First-principles data

Within DFT (PBEsol), In3Al2P3Sb2 in Imm2 (+1% uniaxial strain along [100]) is found to have a hole effective mass (harmonic mean over directions) of 0.133 m_0, a strain energy per atom of 0.673 meV atom⁻¹ and an axial stress under uniaxial loading (tensile positive) of 0.815 GPa.
Within RS-DDH, Cs2SrZn2S4 in C2/m is found to have a calculated bandgap of 4.03 eV.
HfSn4Se10 in P-3m1 (+0.5% biaxial strain in the (0001) plane) was studied in r2SCAN+D3(BJ), where its εzz (z normal to the (0001) plane) equals -0.380 %.
rhombohedral ZnSe (zinc(II) selenide) in R-3m, #166 was studied in r2SCAN+D3(BJ), where its hole effective mass (harmonic mean over directions) equals 0.627 m_0. When ZnSe (F-43m) is measured, the hole mass is 0.6 m_e (density-of-states).
Within DFT (PBEsol), tetragonal Mo-Au compound MoAu3 in I4/mmm, #139 is found to have a V/N of 16.7 A^3/atom.
tetragonal Ni-Pd-Cu-In compound Ni2PdCuIn8 in P422, #89 was studied in DFT (PBEsol) (remark: without LO-TO splitting), where its highest phonon wavenumber at q = 0 (without LO–TO splitting) equals 206 1/cm.
tetragonal Ti-Fe-Ag compound Ti3Fe2Ag in P4/mmm, #123 was studied in PET-OMat-S (machine-learned potential), where its elastic stiffness constant C44 equals 50.03 GPa, its Voigt-Reuss-Hill Poisson ratio ν_VRH equals 0.334, its longitudinal wave velocity of the polycrystalline aggregate equals 5.487 km/s, its S-wave velocity of the polycrystalline material equals 2.737 km/s and its elastic Debye temperature θD equals 375.6 K.
Within DFT (PBEsol), Na2Pd3O4 in Immm is found to have a V/N of 12.2 A^3/atom.